- α-cristobalite SiO2(101) with 4.9 single silanols per nm², reaction O-GeCl3* + H2O → O-GeCl2(OH)* + HCl (co-reactant's ligand exchange; following O-H* + GeCl4 → O-GeCl3* + HCl; the grafted Ge is bonded to one O of the surface), 1.63 nm² cell: transition-state theory on r2SCAN+rVV10 (remark: this method missed its lab check on barriers) log10 of the gas-surface reaction rate per available site (s⁻¹) at a reactant partial pressure of 1 Torr and 100 °C 0.7, log10 of the gas-surface reaction rate per available site (s⁻¹) at a reactant partial pressure of 1 Torr and 200 °C 0.6, log10 of the gas-surface reaction rate per available site (s⁻¹) at a reactant partial pressure of 1 Torr and 300 °C 0.5, log10 of the gas-surface reaction rate per available site (s⁻¹) at a reactant partial pressure of 1 Torr and 400 °C 0.4, log10(k/s⁻¹) from the adsorbed state at 100 °C 2.4, log10(k/s⁻¹) from the adsorbed state at 200 °C 4.1
- bare Ge(111), with adatoms and rest atoms (2×2), etch step CF3I(g) → CF3 (on 1 Ge) + I (on 1 Ge) (CF3I breaking its C-I bond), 1.66 nm² surface cell: transition-state theory on RPBE//r2SCAN+rVV10 (remark: not checked against measurements) log10 of the forward rate per vacant site (s⁻¹) from the gas at a reactant partial pressure of 1 Torr and 25 °C -10.1, log10 of the forward rate per vacant site (s⁻¹) from the gas at a reactant partial pressure of 1 Torr and 250 °C -5.2, log10 of the forward rate per vacant site (s⁻¹) from the gas at a reactant partial pressure of 1 Torr and 600 °C -2.3